1. PtAg7 [No. 225], neutral Ag-site vacancy (VAg) (next to 10 Ag and 2 Pt), 32-atom cell, Pt-rich: HSE06 (remark: doubtful: it includes the strain energy of another functional's geometry) defect formation energy 0.94 eV